Simulation summary

## copper [Fm3̄m], (100) cleavage with Sc replacing Cu atoms at the fracture plane, Sc areal density 3.92 nm⁻², i.e. 1 per 4 in-plane primitive cells, uncharged cell, interlayer spacing 1.79 Å at the cut
RPBE on rescaled r²SCAN geometries results
remark: the same calculation in r2SCAN missed its lab check
change in the relaxed work of separation per Sc atom (its segregation energy from the crystal to the new surface, negative if it embrittles): -0.28 eV
relative change in the relaxed work of separation (from the pure crystal's): -6.6 %